Simulation summary

compound; system; theory; remark; result
amorphous Si3N4 with 4.3×10¹⁴ cm⁻² NH2 and 4.3×10¹⁴ cm⁻² NH; "TiCl4 adsorbed on a full inhibitor layer of acetic acid (bound by AcOH + NH2* → C2H3O2* + NH3; 4.3 per nm²), less one molecule per cell,, 1.16 nm² of surface per supercell"; r2SCAN+rVV10; "not checked against measurements; one patch of a glass that a learned potential made; the slab has a lower form"; energy of molecular adsorption, with negative values meaning bound -1.43 eV
amorphous In-Ga-Zn oxide (In:Ga:Zn = 1:3:6); "O atom (of a hydroxyl; neighbours Ga at 1.89 Å (which has 4 O), Zn at 2.06 Å (4 O); H at 0.965 Å; 0.97 Å from the defect) at interstitial H (charge +1; as a hydroxyl; nearest metals Ga at 2.4 Å, Zn at 2.6 Å, Zn at 2.7 Å, Zn at 2.8 Å and Ga at 3.2 Å), 1 eV broadening, energy scale calibrated to ZnO's measured peak"; r2SCAN with half a core hole; "not checked against measurements; a learned potential made the glass"; "O K-edge absorption cross section at the 1st of 2 peaks 1.18 Mb; O K-edge XAS peak cross-section (peak 2 of 2) 0.84 Mb"
surface reaction CH2C(CH)CH2O_ads → CH2C(C)CH2O_ads + H_ads on single-crystal Ru(10-15); -; optB88-vdW//rev-vdW-DF2; the same calculation in rev-vdW-DF2 missed its lab check; reaction barrier measured from the adsorbed reactant 0.14 eV
amorphous InGaZnO4 of low density (4.75 g/cm³); "O atom (bonded to 2 In and 2 Zn; 3.22 Å from the defect) at interstitial H (charge -1; as a hydroxyl; nearest metals Zn at 2.5 Å, In at 2.6 Å, Zn at 2.6 Å, In at 3.0 Å and Zn at 3.0 Å)"; r²SCAN; "such values missed their lab check; a learned potential made the glass; it may ionize in a larger cell; metals trap two of the electrons, and in HSE06 such forms are almost never as stable as charge +1"; "oxygen-17 quadrupolar coupling C_Q 2.11 MHz; quadrupolar asymmetry parameter η_Q 0.41"